| Formula | Symmetry | System | Theory | Result |
|---|---|---|---|---|
| α-N4Si3 | - | substitutional Re on the Si site (ReSi), on the 6c site with 4 N neighbours at a mean 1.74 Å | hybrid DFT (HSE06) | distance between Re and its nearest neighbor N in the -1 charge state 1.90 Å; magnitude of the Re displacement from its lattice site for defect charge -1 0.42 Å; distance between Re and its nearest neighbor N in the -3 charge state 2.03 Å; magnitude of the Re displacement from its lattice site for defect charge -3 0.49 Å; distance between Re and its nearest neighbor N in the -4 charge state 2.02 Å; magnitude of the Re displacement from its lattice site for defect charge -4 0.65 Å |
| wurtzite AlN | P63mc, no. 186 | substitutional Re on the Al site (ReAl) | hybrid DFT (HSE06) | distance between Re and its nearest neighbor N in the +4 charge state 1.81 Å; magnitude of the Re displacement from its lattice site for defect charge +4 0.03 Å; distance between Re and its nearest neighbor N in the +3 charge state 1.85 Å; magnitude of the Re displacement from its lattice site for defect charge +3 0.08 Å; distance between Re and its nearest neighbor N in the +2 charge state 1.91 Å; magnitude of the Re displacement from its lattice site for defect charge +2 0.12 Å |